According to G0W0@r2SCAN + r2SCAN relaxation energies, interstitial Ru in rhombohedral BaTiO3 (R3m) (remark: a lower state may be missing; less sure for a partly filled d or f shell; the host's gap is unsure; not converged with the cell's size; not checked against measurements) has a (0/+) CTL above the VBM of 3.16 eV.

According to r2SCAN with HSE06 band edges, B on Se's site in MgZn3Se4 (P-43m) (an ordered alloy) (remark: may be too deep; the host's gap may be too narrow) has a (2-/-) CTL above the VBM of 2.09 eV and a (2-/-) CTL below the CBM of 0.55 eV.

At the HSE level, the S-Sn pair (S_O–Sn_Si) in alpha-quartz SiO₂ (spin magnetic moments of 0 and 1 μB in charge states +2 and +1, respectively, metastable in charge state +2) (remark: it has rearranged away from the named sites; one charge is never the lowest (negative U)) shows a (+/2+) CTL above the VBM of 0.46 eV and a (+/2+) CTL below the CBM of 7.36 eV.

According to G0W0@r2SCAN + r2SCAN+rVV10 relaxation energies, Ru at an interstitial site (Ruᵢ) in zinc-blende GaSb (F4̄3m, No. 216) (remark: an unsure finite-size correction; a lower state may be missing; spin-orbit coupling matters here, and is left out; less sure for a partly filled d or f shell; a charge may not be stable; the guest may have taken a host atom's site; not converged with the cell's size; not checked against measurements) has a (+/2+) CTL above the VBM of 0.13 eV.

At the G0W0@r2SCAN + r2SCAN+rVV10 relaxation energies level, interstitial Pd in Al2SbAs (P-4m2) (an ordered alloy) (remark: a lower state may be missing; spin-orbit coupling matters here, and is left out; less sure for a partly filled d or f shell; not converged with the cell's size; not checked against measurements) shows a (0/+) CTL above the VBM of 0.30 eV.

At the DD-r2SCAN level, the O-Si pair (O_As–Si_Al) in zinc-blende AlAs (F4̄3m, No. 216) (minimum-energy configuration at every charge state) (remark: not checked against measurements) shows a (0/+) CTL above the VBM of 0.82 eV, a shift per unit pressure of the (+1/0) defect level measured from the valence band edge, E_T − E_V of -17 meV/GPa and a pressure coefficient of the energy separation from the (+1/0) level up to the CBM of -2 meV/GPa.

At the HSE level, Co at an interstitial site (Coᵢ) in stibnite Sb₂S₃ (Pnma, No. 62) (remark: a lower state may be missing; less sure for a partly filled d or f shell; a charge may not be stable; an unsure finite-size correction; this method missed its lab check) shows a (5-/0) CTL above the VBM of 1.60 eV and a (5-/0) CTL below the CBM of 0.24 eV.

According to DD-r2SCAN, the B-Ge pair (B_C–Ge_C) in cubic diamond (C) (minimum-energy configuration at every charge state) (remark: the pair may not be bound) has a (-/0) CTL above the VBM of 1.71 eV, a shift per unit pressure of the (0/-1) defect level measured from the valence band edge, E_T − E_V of 2 meV/GPa and a pressure coefficient of the energy separation from the (0/-1) level up to the CBM of 3 meV/GPa.

At the DD-r2SCAN level, a Cu-for-Ti substitution (Cu_Ti) in rutile (TiO₂) (total magnetization (μB): 1 for q = -2, 0 for q = -3) (remark: depends on the cell's size) shows a (3-/2-) CTL above the VBM of 2.91 eV and a (3-/2-) CTL below the CBM of 0.56 eV.

According to r2SCAN with HSE06 band edges, a Nb-for-Pb substitution (Nb_Pb) in lead zirconium titanium oxide (Pb₂ZrTiO₆) (R3m, No. 160) (Wyckoff 3a site, 9-fold coordinated by O, mean neighbour distance 2.77 Å) (remark: a lower state may be missing; less sure for a partly filled d or f shell; the host's gap is unsure) has a (2+/3+) CTL above the VBM of 2.50 eV, a (2+/3+) CTL below the CBM of 1.38 eV, a (+/2+) CTL above the VBM of 2.97 eV and a (+/2+) CTL below the CBM of 0.91 eV.

According to DD-RSH-CAM, an Au-for-Al substitution (Au_Al) in scandium aluminum nitride (ScAl₇N₈) (Cm, No. 8) (chemically ordered alloy, 2a site, 4 N neighbors, mean bond length 1.91 Å) (remark: spin-orbit coupling matters here, and is left out; less sure for a partly filled d or f shell) has a (0/+) CTL above the VBM of 1.53 eV, a (0/+) CTL below the CBM of 4.48 eV, a (-/0) CTL above the VBM of 2.34 eV, a (-/0) CTL below the CBM of 3.67 eV, a (2-/-) CTL above the VBM of 2.95 eV and a (2-/-) CTL below the CBM of 3.06 eV.

According to HSE, a Sr-for-Mo substitution (Sr_Mo) in 2H-MoSe₂ (remark: not converged with the cell's size) has a (-/0) CTL above the VBM of 0.09 eV, a (-/0) CTL below the CBM of 1.33 eV, a (2-/-) CTL above the VBM of 0.99 eV and a (2-/-) CTL below the CBM of 0.42 eV.

According to HSE, Ta at an interstitial site (Taᵢ) in β-Si₃N₄ (P6₃/m, No. 176) (total magnetization (μB): 3 for q = +2, 2 for q = +1) has a (+/2+) CTL above the VBM of 3.12 eV and a (+/2+) CTL below the CBM of 2.65 eV.

At the r²SCAN level, a Sb-for-Ga substitution (Sb_Ga) in zinc-blende GaAs (minimum-energy configuration at every charge state) shows a (+/2+) CTL above the VBM of 0.47 eV, a shift per unit pressure of the (+2/+1) defect level measured from the valence band edge, E_T − E_V of 11 meV/GPa and a pressure coefficient of the energy separation from the (+2/+1) level up to the CBM of 100 meV/GPa.

At the G0W0@r2SCAN + r2SCAN relaxation energies level, Mg at an interstitial site (Mgᵢ) in Zn₄SeS₃ (P4̄3m, No. 215) (alloy with ordered site occupancies) (remark: a lower state may be missing; the guest may have taken a host atom's site; the host's gap may be too narrow; not converged with the cell's size; not checked against measurements) shows a (0/2+) CTL above the VBM of 2.69 eV.

According to G0W0@r2SCAN + r2SCAN+rVV10 relaxation energies, Er on Mo's site in 3R-MoS2 (R3m) (remark: the carriers may be the host's own; not converged with the cell's size; not checked against measurements; 4f levels left out) has a (2-/-) CTL above the VBM of 0.80 eV.

According to DD-r2SCAN, the Y-vacancy pair (Y_Al–Va_O) in alpha-Al₂O₃ (total magnetization (μB): 1 for q = +1, 0 for q = 0) has a (0/+) CTL above the VBM of 5.51 eV and a (0/+) CTL below the CBM of 4.64 eV.

At the r²SCAN level, the Zr-H pair (Zr_La–Hᵢ) in A-La₂O₃ (minimum-energy configuration at every charge state) (remark: not checked against measurements) shows a (0/2+) CTL above the VBM of 2.60 eV, a shift per unit pressure of the (+2/0) defect level measured from the valence band edge, E_T − E_V of -5 meV/GPa and a pressure coefficient of the energy separation from the (+2/0) level up to the CBM of 7 meV/GPa.

According to r2SCAN+rVV10, freestanding monolayer h-BN with Co substituted at the B site (remark: such values missed their lab check) has a (0/+) CTL above the VBM of -0.41 eV, an ε(+1/0) − E_vac of -6.45 eV, a (-/0) CTL above the VBM of 3.21 eV and an ε(0/-1) − E_vac of -2.83 eV.

According to DD-RSH-CAM, a Si-for-Mg substitution (Si_Mg) in magnesium zinc selenide (MgZnSe₂) (P4̄m2, No. 115) (alloy with ordered site occupancies) has a (0/2+) CTL above the VBM of 2.51 eV and a (0/2+) CTL below the CBM of 1.24 eV.

At the DD-r2SCAN level, the La-vacancy pair (La_Zr–Va_O) in hafnium zirconium oxide (HfZrO₄) (Pc, No. 7) (ordered alloy, lowest-energy configuration for each charge state) (remark: not checked against measurements) shows a (-/0) CTL above the VBM of 5.01 eV, a shift per unit pressure of the (0/-1) defect level measured from the valence band edge, E_T − E_V of 8 meV/GPa and a pressure coefficient of the energy separation from the (0/-1) level up to the CBM of 6 meV/GPa.

At the HSE level, Cd on Ga's site next to a vacancy of Ga in wurtzite GaN (P63mc) (net spin 0 μB at charge 0 and 1 μB at charge -1, in a metastable form at charge -1) (remark: the same atoms are lower as another defect) shows a (-/0) CTL above the VBM of 1.89 eV and a (-/0) CTL below the CBM of 1.32 eV.

According to G0W0@r2SCAN + r2SCAN relaxation energies, a Sb-for-Al substitution (Sb_Al) in normal spinel MgAl₂O₄ (remark: a charge may not be stable; an unsure finite-size correction; the host's gap may be too narrow; not converged with the cell's size; not checked against measurements) has a (3-/2-) CTL above the VBM of 7.75 eV and a (4-/3-) CTL above the VBM of 7.82 eV.

According to r²SCAN, a Ti-for-Zn substitution (Ti_Zn) in cubic ZnS (minimum-energy configuration at every charge state) (remark: not checked against measurements) has a (+/2+) CTL above the VBM of 0.52 eV, a shift per unit pressure of the (+2/+1) defect level measured from the valence band edge, E_T − E_V of -30 meV/GPa and a pressure coefficient of the energy separation from the (+2/+1) level up to the CBM of 88 meV/GPa.

According to HISS, the As-Cl pair (As_Si–Clᵢ) in diamond cubic Si (Fd3̄m, No. 227) (spin magnetic moments of 1 and 0 μB in charge states +1 and 0, respectively, metastable in charge state 0) (remark: one charge is never the lowest (negative U); this method missed its lab check) has a (0/+) CTL above the VBM of 1.08 eV and a (0/+) CTL below the CBM of 0.34 eV.

At the DD-RSH-CAM level, Ni at an interstitial site (Niᵢ) in tungsten oxide (WO₃) (P2₁/c, No. 14) (remark: a lower state may be missing; not converged with the cell's size; less sure for a partly filled d or f shell; a less sure level; this method missed its lab check) shows a (0/2+) CTL above the VBM of 2.99 eV and a (0/2+) CTL below the CBM of 0.87 eV.

According to HISS, the N-H pair (N_O–Hᵢ) in β-Ga₂O₃ (3-coordinate O site, mean O–Ga bond length 1.87 Å, spin-only moments 1 μB (charge +1) and 0 μB (charge 0), charge +1 in a higher-lying local minimum) (remark: one charge is never the lowest (negative U); this method missed its lab check) has a (0/+) CTL above the VBM of 0.96 eV and a (0/+) CTL below the CBM of 4.43 eV.

According to HSE06 on r2SCAN geometries, interstitial Ag in amorphous SiOCN containing 11% H (ensemble mean over amorphous models, lowest-energy site in each) (remark: not checked against measurements; the glass is a bond-switching model) has a (-/+) CTL above the VBM of 3.21 eV.

At the r2SCAN with HSE06 band edges level, a Co-for-Nb substitution (Co_Nb) in ζ-Nb₂O₅ (remark: less sure for a partly filled d or f shell; a charge may not be stable; the host's gap is unsure; this method missed its lab check) shows a (-/0) CTL above the VBM of 1.70 eV, a (-/0) CTL below the CBM of 2.36 eV, a (2-/-) CTL above the VBM of 1.77 eV and a (2-/-) CTL below the CBM of 2.29 eV.

At the HSE level, the Mg-Mg pair (Mg_Zr–Mg_Zr) in monoclinic ZrO₂ (minimum-energy configuration at every charge state) (remark: the pair may not be bound; its two charges lie on unlike sites or axes; not checked against measurements) shows a (4-/2-) CTL above the VBM of 1.99 eV, a shift per unit pressure of the (-2/-4) defect level measured from the valence band edge, E_T − E_V of 14 meV/GPa and a pressure coefficient of the energy separation from the (-2/-4) level up to the CBM of -18 meV/GPa.

According to DD-RSH-CAM, an Ir-for-Y substitution (Ir_Y) in YAG (Y₃Al₅O₁₂) (remark: spin-orbit coupling matters here, and is left out; less sure for a partly filled d or f shell; the carriers may be the host's own; a charge may not be stable; the host's gap may be too wide) has a (2+/3+) CTL above the VBM of 1.08 eV and a (2+/3+) CTL below the CBM of 7.00 eV.

At the G0W0@r2SCAN + r2SCAN relaxation energies level, Ru at an interstitial site (Ruᵢ) in Si₂CN₄ (Aea2, No. 41) (remark: a lower state may be missing; less sure for a partly filled d or f shell; an unsure finite-size correction; the carriers may be the host's own; a charge may not be stable; the host's gap may be too narrow; not converged with the cell's size; not checked against measurements) shows a (3-/2-) CTL above the VBM of 5.69 eV and a (4-/3-) CTL above the VBM of 6.11 eV.